Calculated properties

crystal  symmetry  experiment  method  result
In2TaBr6  P-1  -  r2SCAN+rVV10  hole effective mass at 20° from the normal to the ac plane 2.3 m_0; hole effective mass at 16 degrees from the crystallographic c direction 5.2 m_0; hole mass 21° off the a-axis 12 m_0
PdZrTe2  P3m1  -  r2SCAN+rVV10  m_h (∥ ab) 0.54 m_0; m*_h,∥c 0.21 m_0
K2Ga3  I4/mmm  -  DFT-r2SCAN  m_h (∥ ab) 0.95 m_0; m*_h,∥c 1.1 m_0
MoCl3  P-31c  -  r2SCAN+U+rVV10  m_h (∥ ab) 5.9 m_0; m*_h,∥c 5.3 m_0
AgBiS2  R-3m  -  r2SCAN+rVV10  m_h (∥ ab) 1.2 m_0; m*_h,∥c 1.1 m_0
MgAtBr  C2/m  -  r2SCAN+rVV10  hole effective mass along the b axis 0.26 m_0; hole effective mass m_h* at 22° from the (001) normal 11 m_0; [10−1] hole mass 38 m_0
SrInF5  C2/c  -  DFT-r2SCAN  hole effective mass at 23° from [10−1] 2.1 m_0; hole effective mass at 9° from [101] 10 m_0; hole effective mass along the b axis 21 m_0
InGaSb2  I-42d  Ga0.5In0.5Sb (alloy, F-43m): hole mass = 0.37 m_e (polycrystal, 1.3e+20 carriers per cm³, 300 K, p-type, infrared reflectivity), hole mass = 0.28 m_e (polycrystal, 1.8e+19 carriers per cm³, 300 K, p-type, infrared reflectivity)  r2SCAN+rVV10  m_h (∥ ab) 0.32 m_0; m*_h,∥c 0.31 m_0
monoclinic Sm2MoO6  -  -  DFT-r2SCAN  m*_h,∥c 0.85 m_0
Al4(PO4)3(OH)3  C2/c  -  DFT-r2SCAN  hole effective mass at 14° from [101] 5.1 m_0; hole effective mass along the b axis 5.2 m_0; hole effective mass at 24 degrees from the crystallographic c direction 14 m_0
C10H10F4N3NbO  Cc  -  r2SCAN+rVV10  hole effective mass along the b axis 3.2 m_0
KTl4I5  Immm  -  r2SCAN+rVV10  hole effective mass along the b axis 0.40 m_0; hole effective mass along the a axis 0.54 m_0; m*_h,∥c 2.0 m_0
Tl2PbHgCl6  R3  -  r2SCAN+rVV10  m_h (∥ ab) 0.79 m_0; m*_h,∥c 0.89 m_0
LaBO3  Ama2  -  DFT-r2SCAN  hole effective mass along the a axis 0.51 m_0; hole effective mass along the b axis 4.1 m_0; m*_h,∥c 4.6 m_0
SrCaCdAsP  Cmc2_1  -  r2SCAN+rVV10  hole effective mass along the a axis 0.41 m_0; m*_h,∥c 0.52 m_0; hole effective mass along the b axis 0.60 m_0
YbYGe2O7  C2  -  DFT-r2SCAN  hole effective mass at 11° from [10−1] 27 m_0
Ra2Cu2VF12  P-1  -  r2SCAN+U  hole mass 14° off the a-axis 16 m_0; hole effective mass at 12° from [01−1] 33 m_0
Ca2SnS4  Ama2  -  r2SCAN+rVV10  hole effective mass along the b axis 1.0 m_0; hole effective mass along the a axis 1.1 m_0; m*_h,∥c 3.7 m_0
ScNbCo2Bi2  Pmn2_1  -  DFT-r2SCAN  hole effective mass along the a axis 0.50 m_0; m*_h,∥c 1.0 m_0
TlBaTeBr  R-3m  -  r2SCAN+rVV10  m_h (∥ ab) 3.6 m_0; m*_h,∥c 3.0 m_0
BaCo3(CO3)4  R3  -  r2SCAN+U  m_h (∥ ab) 6.0 m_0; m*_h,∥c 11 m_0
NaPbInF6  P42nm  -  DFT-r2SCAN  m_h (∥ ab) 2.1 m_0; m*_h,∥c 40 m_0
CuMnScSe3  P2_1/m  -  DFT-r2SCAN  hole effective mass along the b axis 0.31 m_0; hole effective mass at 4 degrees from the crystallographic c direction 14 m_0
TlSrYCl6  P-31c  -  r2SCAN+rVV10  m_h (∥ ab) 0.95 m_0; m*_h,∥c 1.0 m_0
Cs3La2TbSe6  C2/m  -  r2SCAN+rVV10  hole effective mass along the a axis 0.75 m_0; hole effective mass along the b axis 0.76 m_0; effective mass of holes along c* 3.8 m_0
Sr2TbPaS6  P2_1/c  -  r2SCAN+rVV10  hole effective mass m_h* at 4° from the (001) normal 1.1 m_0; hole effective mass along the b axis 5.8 m_0; hole mass 4° off the a-axis 6.6 m_0
SnS2  R-3m  -  r2SCAN+rVV10  m_h (∥ ab) 0.84 m_0; m*_h,∥c 1.4 m_0
PmCu3S3  R-3  -  DFT-r2SCAN  m_h (∥ ab) 0.51 m_0; m*_h,∥c 1.3 m_0
C14H15FN2O2S  P-1  -  r2SCAN+rVV10  hole effective mass at 8° from [110] 15 m_0; hole effective mass at 8° from [1−10] 38 m_0
C10H12Cl2O4  P2_1/c  -  r2SCAN+rVV10  m*_h,∥c 9.5 m_0; hole effective mass along the b axis 9.8 m_0
Ag2Ti2P2S11  Pnma  -  r2SCAN+rVV10  hole effective mass along the b axis 0.49 m_0; hole effective mass along the a axis 5.3 m_0; m*_h,∥c 9.7 m_0
C16H14N2O4S  P-1  -  r2SCAN+rVV10  hole effective mass along the a axis 3.0 m_0; hole effective mass at 21 degrees from the crystallographic c direction 46 m_0